A Ga atom (bonded to 4 O; 3.05 Å from the defect) at an O vacancy (charge +2; the missing O was bonded to 3 Ga and 1 Zn; nearest metals Ga at 2.1 Å, Zn at 2.3 Å, Ga at 2.4 Å, Ga at 2.4 Å and Ga at 3.1 Å) in amorphous InGaZnO4 with a low mass density of 5.53 g cm⁻³ was studied in LAK on r2SCAN geometries (remark: such values missed their lab check; a learned potential made the glass), where its ⁷¹Ga NMR quadrupolar coupling parameter C_Q equals 15.4 MHz.